Calculated properties

| Crystal | Symmetry | System | Functional | Remark | Surface formation energy [J/m^2] |
|---|---|---|---|---|---|
| rhombohedral Nb2TaC2 | R-3m | (11-20)-oriented surface, 7.8 Å slab | HSE06 hybrid DFT | doubtful: it includes the strain energy of another functional's geometry | 3.48 |